DFT results

1. HfPdAu (I4mm): HSE electronic density of states near the Fermi level (within about 0.2 eV) 0.275 states/eV per atom, Fermi-surface average of v_F 7.024 10⁵ m/s, Hill-averaged shear modulus G_H 69.78 GPa, Young's modulus (Voigt–Reuss–Hill average) 184.5 GPa, C11 222.8 GPa, C12 163.8 GPa
2. Gd₃NiAl₃Ge₂ (P6̄2m): r²SCAN electronic density of states near the Fermi level (within about 0.2 eV) 0.353 states/eV per atom, spin polarization near E_F 9.06 %, largest local magnetic moment (spin contribution) 6.882 μ_B
3. MoRu3 (Pmm2), -1% uniaxial strain along [010]: TASK electronic density of states near the Fermi level (within about 0.2 eV) 0.840 states/eV per atom, Fermi-surface average of v_F 4.948 10⁵ m/s
4. Ta₃Hf₂W₃ (Immm), in the Ta₃Nb₂W₃ lattice: HISS electronic density of states near the Fermi level (within about 0.2 eV) 0.655 states/eV per atom
5. Ti₂ZrSe₅Te (P3m1), -1.5% biaxial strain parallel to (0001): rev-vdW-DF2 electronic density of states near the Fermi level (within about 0.2 eV) 0.334 states/eV per atom, elastic strain energy 3.813 meV per atom, average in-plane normal stress (+ tensile, − compressive) -1.822 GPa
6. iron monosilicide (Pm3̄m): r²SCAN+rVV10 (remark: doubtful: the k-mesh, or the interpolation on it, may be too coarse) electronic density of states near the Fermi level (within about 0.2 eV) 0.280 states/eV per atom, Fermi-surface average of v_F 1.504 10⁵ m/s
7. Hf2Co3Ni4 (C2/m): GGA-PBEsol electronic density of states near the Fermi level (within about 0.2 eV) 0.923 states/eV per atom, spin polarization near E_F -21.31 %, largest local magnetic moment (spin contribution) 0.892 μ_B
8. Mn₅Ni (Amm2), [010] axis strained uniaxially by +2%: optB88-vdW electronic density of states near the Fermi level (within about 0.2 eV) 1.350 states/eV per atom
9. Hf2ZrVMn2Si4 (Cm), +2.4% uniaxial strain along [010], other dimensions held: HISS+SOC electronic density of states near the Fermi level (within about 0.2 eV) 0.344 states/eV per atom
10. MgSc2Co (P4/mmm): LDA electronic density of states near the Fermi level (within about 0.2 eV) 0.814 states/eV per atom, Fermi-surface average of v_F 2.928 10⁵ m/s, largest local magnetic moment (spin contribution) 0.000 μ_B
11. Au₂CuSn (P4/mmm): r²SCAN electronic density of states near the Fermi level (within about 0.2 eV) 0.295 states/eV per atom, Fermi-surface average of v_F 10.94 10⁵ m/s
12. LiTmS₂ (R3̄m): LDA+U (remark: doubtful: the run may have ended in a false, metastable or unconverged electronic or spin state) electronic density of states near the Fermi level (within about 0.2 eV) 1.212 states/eV per atom, spin polarization near E_F -72.99 %, largest local magnetic moment (spin contribution) 1.557 μ_B
13. Cu₄Ag₃Sn₃ (P3m1), -4.5% (0001) biaxial strain, out-of-plane dimension fixed: r²SCAN electronic density of states near the Fermi level (within about 0.2 eV) 0.331 states/eV per atom, elastic strain energy 52.03 meV per atom, average in-plane normal stress (+ tensile, − compressive) -10.82 GPa
14. Ti3NbCu2 (P4/mmm): GGA-PBEsol electronic density of states near the Fermi level (within about 0.2 eV) 1.467 states/eV per atom
15. Na₂Sc₂As₂O (I4/mmm), [001] axis strained uniaxially by +1.2%: r²SCAN electronic density of states near the Fermi level (within about 0.2 eV) 0.063 states/eV per atom, elastic strain energy 0.575 meV per atom, tension-positive uniaxial stress 0.853 GPa
16. CrIrTe (Cmcm), at 6 GPa: rVV10 electronic density of states near the Fermi level (within about 0.2 eV) 0.454 states/eV per atom
17. CaAlCl6 (Fm-3m): HSE electronic density of states near the Fermi level (within about 0.2 eV) 0.899 states/eV per atom
18. Ga2GeN (P63/mmc), at 3 GPa: r²SCAN electronic density of states near the Fermi level (within about 0.2 eV) 0.307 states/eV per atom
19. Ni₃Al₅ (C2/m), +3% biaxial strain parallel to (001): GGA-PBEsol electronic density of states near the Fermi level (within about 0.2 eV) 0.332 states/eV per atom, elastic strain energy 11.30 meV per atom, average in-plane normal stress (+ tensile, − compressive) 4.517 GPa
20. Nb₄Ni₃ (P6/mmm), in the Nb₄Au₃ lattice: WC electronic density of states near the Fermi level (within about 0.2 eV) 1.333 states/eV per atom
21. V₄InAlC₂ (P6̄m2): GGA-PBEsol electronic density of states near the Fermi level (within about 0.2 eV) 0.595 states/eV per atom
22. Ti5Nb (Amm2): vdW-DF2 electronic density of states near the Fermi level (within about 0.2 eV) 1.368 states/eV per atom
23. Mo2As3 (C2/m), +1% uniaxial strain along [001]: HSE electronic density of states near the Fermi level (within about 0.2 eV) 0.224 states/eV per atom
24. CdSnSeTe (Amm2): LDA electronic density of states near the Fermi level (within about 0.2 eV) 0.362 states/eV per atom, Fermi-surface average of v_F 6.457 10⁵ m/s